Calculated properties

Within DFT (PBEsol), GeHfN2O (space group Cm) is found to have a mean distance from Hf to its 4 nearest neighbours of 2.051 Å.
orthorhombic Hf₂GeN₄ (space group Imma, no. 74) was studied in r2SCAN meta-GGA, where its mean distance from Hf to its 4 nearest neighbours equals 2.103 Å.